First-principles data

otherwise H-covered Si(001)-2×1, reaction NH3(g) → NH2* + H* (dissociative adsorption) at neighbouring atoms of two dimers in one row (bare Si and bare Si), 2.36 nm² cell | r2SCAN+rVV10 | length of the newly formed N-Si bond in the product: 1.73 angstrom | length of the newly formed H-Si bond in the product: 1.49 angstrom